DFT results

CoPdF₆ in R3̄, rhombohedral; DFT-r2SCAN; net moment 0.4 μB/atom
TaRe₂ in I4/mmm, tetragonal; DFT-PBE; net moment 0.0 μB/atom
MgGeAsP in I212121; DFT-r2SCAN; net moment 0.0 μB/atom
RbLuSeBr₂ in Pnma, orthorhombic; r²SCAN+rVV10; net moment 0.0 μB/atom
SrCa₂SiH₂ in Pnma, orthorhombic; DFT-r2SCAN; net moment 0.0 μB/atom
SrIn2As2 in P63/mmc; r²SCAN+rVV10; net moment 0.0 μB/atom
Hf₅Ga₄ in P6₃/mcm, hexagonal; DFT-r2SCAN (remark: the magnetic order is undecided); net moment 0.0 μB/atom
GdRhBi in P-62m; DFT-r2SCAN; net moment 2.4 μB/atom
W₄P in P4̄m2, tetragonal; DFT-r2SCAN; net moment 0.0 μB/atom
CsKV₂Cl₆ in Pmmn, orthorhombic; r²SCAN+rVV10; net moment 0.0 μB/atom
AlO2H in Pnnm; DFT-PBE; net moment 0.0 μB/atom
BaHfSiO₅ in C2/c, monoclinic; DFT-PBE; net moment 0.0 μB/atom